compound  system  theory  remark  initial-state ΔBE(Ga 1s), avg. of the 23 atoms bonded to 4 O vs. avg. of all Ga [eV]
a-InGaZnO4 at a low density of 4.75 g/cm³  24 Ga atoms, quenched, defect-free, sample ID 8  r²SCAN  not checked against measurements; a learned potential made the glass  0.00